Computed values

P6Rb4Se18Th2 in P-1 by r2SCAN+rVV10 shifted to the HSE06 gap → computed blueshift of the absorption onset from the bandgap 0.21 eV, direct absorption edge (α = 10 μm⁻¹) 2.91 eV, coefficient of direct absorption for 589 nm light 0.00 per μm, photovoltaic efficiency limit of a 0.5 μm film from direct optical transitions 11.7 %
HfMnO6V2 in P1 by r2SCAN+U shifted to the HSE06 gap → computed blueshift of the absorption onset from the bandgap 0.03 eV, direct absorption edge (α = 10 μm⁻¹) 2.77 eV, coefficient of direct absorption for 589 nm light 0.00 per μm, photovoltaic efficiency limit of a 0.5 μm film from direct optical transitions 11.1 %
BiLuO4 in P2/c by r2SCAN shifted to the HSE06 gap → computed blueshift of the absorption onset from the bandgap 0.08 eV, direct absorption edge (α = 10 μm⁻¹) 2.68 eV, coefficient of direct absorption for 589 nm light 1.2 per μm, photovoltaic efficiency limit of a 0.5 μm film from direct optical transitions 19.6 %
AuK2P2Rb3 in R-3m by r2SCAN+rVV10 shifted to the HSE06 gap → computed blueshift of the absorption onset from the bandgap 0.47 eV, direct absorption edge (α = 10 μm⁻¹) 2.49 eV, coefficient of direct absorption for 589 nm light 0.044 per μm, photovoltaic efficiency limit of a 0.5 μm film from direct optical transitions 13.6 %